How well do first-principles methods describe NbOCl2 (C2)?

### Formation energy
| source | value | notes |
|---|---|---|
| r2SCAN+rVV10 | -2.127 eV/atom | calculated |
| rev-vdW-DF2 | -1.988 eV/atom | calculated |
| r2SCAN | -2.078 eV/atom | calculated |
| vdW-DF2 | -2.13 eV/atom | calculated |
| r2SCAN+D4 | -2.125 eV/atom | calculated |
| vdW-DF-cx | -1.957 eV/atom | calculated |
| experiment | -774 kJ/mol, or -2.005 eV/atom | formation enthalpy, 298 K |
| experiment | -185.1 kcal/mol, or -2.007 eV/atom | formation enthalpy, 298 K |